Computed values

Within r²SCAN, Pd1 Pt2 S3 [Pmmm] (temperature: 300) is found to have a max. principal κL (300 K, BTE, r2SCAN) of 59.81 W/(m·K), an average lattice thermal conductivity κL at 300 K without isotope scattering (Boltzmann transport equation, r2SCAN) of 47.79 W/(m·K), a four-phonon scattering rate of heat-carrying phonons normalized to their total rate at 300 K (Boltzmann equation, r2SCAN functional) of 8.0 %, a Λ50 at 300 K (phonon BTE, r2SCAN) of 150.4 nm, a BTE-calculated LTC along the a axis at 300 K using r2SCAN of 59.81 W/(m·K) and a lattice thermal conductivity along the b axis at 300 K (BTE, r2SCAN) of 45.06 W/(m·K).
Fe6 La1 Pt2 Sb24 Tl1 [R-3] (temperature: 300) was studied in r²SCAN, where its max. principal κL (300 K, BTE, r2SCAN) equals 2.52 W/(m·K), its average lattice thermal conductivity κL at 300 K without isotope scattering (Boltzmann transport equation, r2SCAN) equals 2.46 W/(m·K), its four-phonon scattering rate of heat-carrying phonons normalized to their total rate at 300 K (Boltzmann equation, r2SCAN functional) equals 10.0 %, its Λ50 at 300 K (phonon BTE, r2SCAN) equals 50.2 nm, its BTE-calculated LTC along the a axis at 300 K using r2SCAN equals 2.52 W/(m·K) and its lattice thermal conductivity along the b axis at 300 K (BTE, r2SCAN) equals 2.52 W/(m·K).
Within r²SCAN, LuBiTeO6 [P212121] (temperature: 300) is found to have a max. principal κL (300 K, BTE, r2SCAN) of 2.29 W/(m·K), an average lattice thermal conductivity κL at 300 K without isotope scattering (Boltzmann transport equation, r2SCAN) of 2.21 W/(m·K), a four-phonon scattering rate of heat-carrying phonons normalized to their total rate at 300 K (Boltzmann equation, r2SCAN functional) of 4.6 %, a Λ50 at 300 K (phonon BTE, r2SCAN) of 39.1 nm, a BTE-calculated LTC along the a axis at 300 K using r2SCAN of 2.23 W/(m·K) and a lattice thermal conductivity along the b axis at 300 K (BTE, r2SCAN) of 2.29 W/(m·K).
wolframite-type ScNbO4 [P2/c] was studied in r²SCAN, where its max. principal κL (300 K, BTE, r2SCAN) equals 10.46 W/(m·K).